crystal	case	theory	remark	result
gallium zinc oxide (amorphous, 5 Ga per 1 Zn)	Ga atom (bonded to 4 O and 1 H; to 5 O without the defect; 2.08 Å from the defect) at an O vacancy holding two H (charge +2; as one H on metal and a hydroxyl; the missing O was bonded to 2 Ga and 1 Zn; nearest metals Ga at 1.8 Å, Ga at 2.1 Å, Zn at 2.5 Å, Ga at 2.9 Å and Ga at 3.1 Å)	r²SCAN	such values missed their lab check; a learned potential made the glass; the sign means little, as η is near 1	⁷¹Ga quadrupolar coupling constant C_Q -18.1 MHz; EFG asymmetry parameter η 0.97
amorphous Ga2O3	Ga atom (neighbours O at 1.86, 1.89, 1.93, 2.00 and 2.01 Å; nearest metal Ga at 2.76 Å; 3.6 Å from the defect) at an O vacancy (charge +2; the missing O was bonded to 3 Ga; nearest metals Ga at 1.6 Å, Ga at 2.0 Å, Ga at 2.1 Å, Ga at 3.6 Å and Ga at 3.6 Å)	LAK on r²SCAN geometries	such values missed their lab check; a learned potential made the glass; includes a lasting rearrangement of the glass	⁷¹Ga quadrupolar coupling constant C_Q 10.1 MHz; EFG asymmetry parameter η 0.45
amorphous InGaZnO_x (In/Ga/Zn molar ratio 1/4/1)	Ga atom (bonded to 4 O; 3.48 Å from the defect) (the higher in coupling of 2 such) at an O vacancy (charge +2; the missing O was bonded to 3 Ga; nearest metals Ga at 2.4 Å, Ga at 2.7 Å, Ga at 2.9 Å, Ga at 3.3 Å and Ga at 3.5 Å)	HSE06 on r²SCAN geometries	such values missed their lab check; a learned potential made the glass	⁷¹Ga quadrupolar coupling constant C_Q 22.8 MHz
gallium zinc oxide (amorphous, 2 Ga per 1 Zn)	Ga atom (bonded to 4 O; 2.97 Å from the defect) at an O vacancy holding one H (charge +1; as H on metal; the missing O was bonded to 2 Ga and 1 Zn; nearest metals Ga at 1.7 Å, Zn at 1.8 Å, Ga at 3.0 Å, Zn at 3.3 Å and Ga at 3.5 Å)	LAK on r²SCAN geometries	such values missed their lab check; a learned potential made the glass	⁷¹Ga quadrupolar coupling constant C_Q 17.3 MHz
indium gallium oxide (amorphous, 1 In per 5 Ga)	Ga atom (neighbours O at 1.78, 1.85 and 1.95 Å; H at 1.53 Å; nearest metal Ga at 3.17 Å; 1.53 Å from the defect) at an O vacancy holding two H (charge 0; as two H on metals; the missing O was bonded to 1 In and 2 Ga; nearest metals Ga at 1.6 Å, Ga at 2.1 Å, In at 2.4 Å, Ga at 3.2 Å and Ga at 3.6 Å)	LAK on r²SCAN geometries	such values missed their lab check; a learned potential made the glass; the sign means little, as η is near 1	⁷¹Ga quadrupolar coupling constant C_Q -27.1 MHz; EFG asymmetry parameter η 0.95
gallium zinc oxide (amorphous, 1 Ga per 1 Zn)	Ga atom (bonded to 4 O; 3.44 Å from the defect) at interstitial H (charge -1; as a hydroxyl; nearest metals Ga at 2.5 Å, Ga at 2.6 Å, Zn at 2.6 Å, Zn at 2.9 Å and Zn at 3.4 Å)	LAK on r²SCAN geometries	such values missed their lab check; a learned potential made the glass; metals trap two of the electrons; includes a lasting rearrangement of the glass	⁷¹Ga quadrupolar coupling constant C_Q 20.2 MHz
indium gallium oxide (amorphous, 1 In per 2 Ga)	Ga atom (bonded to 4 O; 3.68 Å from the defect) at an O vacancy (charge +2; the missing O was bonded to 2 In and 1 Ga; nearest metals Ga at 2.1 Å, In at 2.2 Å, In at 2.4 Å, Ga at 2.9 Å and Ga at 3.4 Å)	r²SCAN	such values missed their lab check; a learned potential made the glass	⁷¹Ga quadrupolar coupling constant C_Q 11.7 MHz; EFG asymmetry parameter η 0.49
amorphous phase of InGaZnO4 (3 K/ps quench)	Ga atom (bonded to 4 O at 1.84 to 1.92 Å), pristine, quenched model 6	LAK on r²SCAN geometries	such values missed their lab check; a learned potential made the glass	⁷¹Ga quadrupolar coupling constant C_Q 11.6 MHz
amorphous InGaZnO_x (In/Ga/Zn molar ratio 2/3/1)	Ga atom (bonded to 4 O at 1.87 to 1.89 Å), pristine, quenched model 3	r²SCAN with semicore states	such values missed their lab check; a learned potential made the glass	⁷¹Ga quadrupolar coupling constant C_Q 15.2 MHz